First-principles data

compound & system & functional & remark & result \\
\hline
SiF$_4$ at the θ-TaN(0001) surface, fully NH-terminated on the next N sites & coverage 1.12 × 10¹⁴ cm⁻², molecular state & r2SCAN+rVV10 & an idealized termination & smallest interatomic distance between non-bonded adsorbate Si and surface H atoms 3.04 Å; largest Si-F bond length change upon adsorption 0.002 Å \\
SiH4 adsorbed on Ge(110), with one H on each top Ge atom & coverage 0.74 per nm², intact & r2SCAN+rVV10 & - & smallest interatomic distance between non-bonded adsorbate Si and surface H atoms 3.01 Å; largest Si-H bond length change upon adsorption 0.002 Å \\
SiH3(NEt2) adsorbed on Si(100)-(2×1), with one H on each dimer atom & coverage 0.85 × 10¹⁴ cm⁻², molecular state & r2SCAN+rVV10 & - & smallest interatomic distance between non-bonded adsorbate Si and surface H atoms 3.03 Å; largest Si-H bond length change upon adsorption 0.017 Å \\
SiH$_3$(NiPr$_2$) adsorbate on Si–CH$_3$-functionalized α-cristobalite SiO$_2$(101) (Si–CH$_3$: 4.9 nm⁻²) & coverage 0.61 × 10¹⁴ cm⁻², molecular state & r2SCAN+rVV10 & - & smallest interatomic distance between non-bonded adsorbate Si and surface H atoms 2.90 Å \\
SiHCl$_3$ on 2×1-reconstructed Si$_{0.5}$Ge$_{0.5}$(100) with both atoms of each dimer capped by one H & coverage 0.82 × 10¹⁴ cm⁻², molecular state & r2SCAN+rVV10 & one random arrangement of the alloy & smallest interatomic distance between non-bonded adsorbate Si and surface H atoms 2.97 Å; largest Si-Cl bond length change upon adsorption 0.004 Å; largest Si-H bond length change upon adsorption 0.003 Å \\
trisilylamine adsorbed on AlN(0001), with NH2 on three in four of the top Al atoms and NH3 on the rest & coverage 1.00 × 10¹⁴ cm⁻², molecular state & r2SCAN+rVV10 & the slab has an unscreened polarization field & smallest interatomic distance between non-bonded adsorbate Si and surface H atoms 3.05 Å \\